Computed values

Q: What does DFT-PBEsol give for an adsorbed W monomer at a type-B step (triangular microfacet) on Ru(0001) (remark: the adatom is metastable, as it's lower once it enters or rearranges the surface)?
A: The adsorption energy difference between the foot of the step and the terrace (step minus terrace, negative if the step is favored) is -0.841 eV.